Computed values

Compound  System  Method  Proportion of the band due to the named motion [%]
α-cristobalite SiO$_2$(101) surface with 4.9 single silanol groups per nm²  band of the bend of OH bonded to Si (mixed with the Si-O stretch of OH bonded to Si; motion of the slab's own bonds; the higher in wavenumber of 2 such; 2 modes per cell) at the reacting site before the step O-SiMe3* + ZrCl4 → O-ZrCl3* + SiMe3Cl (earlier: SiMe3(NMe2) binds at O-H and loses NMe2 as HNMe2), cell covering 1.6 square nanometres  r²SCAN+rVV10  45